At the HSE06 ΔSCF on r2SCAN geometries level, carbon incorporated on the aluminum sublattice paired with a native oxygen interstitial in corundum (Al$_2$O$_3$) (charge -1, atom: Al with 6 O at 1.82 to 2.20 Å, 3.2 Å from the defect) (remark: such values missed their lab check, which had only other elements) shows an E$_B$(Al 2p) − E$_B$(Al 2p, perfect crystal) of 0.13 eV.
At the HSE06 ΔSCF on r2SCAN geometries level, carbon incorporated on the nitrogen sublattice paired with oxygen incorporated on the nitrogen sublattice in AlN (charge 0, atom: Al with 1 C at 1.88 Å, 2 N at 1.88 Å and 1 O at 2.03 Å, 1.9 Å from the defect) (remark: such values missed their lab check, which had only other elements) shows an E$_B$(Al 2p) − E$_B$(Al 2p, perfect crystal) of -0.07 eV.